compound	symmetry	case	theory	total spin magnetic moment of the cell [Bohr magnetons]	maximum atom-resolved spin moment [Bohr magnetons]
Mg2TeO5	C2/c	neutral Mg-on-Te antisite, 48-atom cell	r²SCAN+D3(BJ)	4	0.803
cubic magnesium fluorozirconate	-	niobium substituting for zirconium, 1 in 4	mBEEF	0.999	0.848